With HSE06, we obtain for orthorhombic ordered Mg$_{0.5}$Cd$_{0.5}$Se$_{0.5}$S$_{0.5}$ in Pmm2, #25 (-1.5% biaxial strain in the (001) plane) a lowest optical phonon at the zone centre (negative if imaginary) of 33.88 cm⁻¹.